Calculated properties

Q: What does PBEsol give for ZrAg2(100) [I4/mmm] (slab thickness = 7.0 Å)?
A: The E_vac − E_F is 3.86 eV.

Q: What does HSE06 give for a (100) slab of Zr2Ge (~8 Å thick)?
A: The E_vac − E_F is 3.54 eV.

Q: What does r²SCAN give for the (11-20) surface of Mn2AuN [R-3m] (8.6 Å film)?
A: The E_vac − E_F is 4.31 eV.

Task: estimate the PBEsol result for Pt3Au(110) [P4/mmm] (slab thickness = 7.9 Å).
Answer: E_vac − E_F 5.68 eV

Task: estimate the r²SCAN result for the (110) surface of CoPt4 [I4/m] (12.9 Å film).
Answer: E_vac − E_F 5.22 eV

Q: What does r²SCAN give for a (001) slab of SrCa4Au2 (thickness: approx. 8 Å, indexing: ordered cell, substitution: Mg for outermost Ca)?
A: The E_vac − E_F is 2.82 eV.

Task: estimate the mBEEF result for Sc2HfIn(110) [P4/mmm] (slab thickness = 9.2 Å).
Answer: E_vac − E_F 3.71 eV

Q: What does PBEsol give for V4NiGa(010) [Cmmm] (slab thickness = 12.4 Å)?
A: The E_vac − E_F is 5.26 eV.

Q: What does HSE06 give for LaPt3Sb(100) [I4mm] (slab thickness = 8.3 Å)?
A: The E_vac − E_F is 3.97 eV.

Q: What does rev-vdW-DF2 give for a 2D sheet of SnAsSe3 [P63mc] (number of layers: 2)?
A: The E_vac − E_F is 5.32 eV.

Task: estimate the HSE06 result for Zr3MnAl3Si2(10-10) [P-62m] (slab thickness = 11.4 Å).
Answer: E_vac − E_F 3.65 eV

Q: What does HSEsol give for a (100) film of MoRu2Ni (about 8 Å thick ({11-20} on the underlying hexagonal axes))?
A: The E_vac − E_F is 4.47 eV.